Calculated properties

## the reaction MoBr4* + Al* → MoBr3* + AlBr* on Mo(110)
harmonic transition-state theory on optB88-vdW//rev-vdW-DF2 results
remark: the same calculation in rev-vdW-DF2 missed its lab check on barriers; close to its periodic image, so may depend on the cell's size; a reactant or product has no intact minimum; further bonds break past the saddle
log10 of the forward rate constant in s⁻¹ (200 °C, per site at unit coverages): 8.4
log10 of the forward rate constant in s⁻¹ (300 °C, per site at unit coverages): 9.2
log10 of the forward rate constant in s⁻¹ (400 °C, per site at unit coverages): 9.7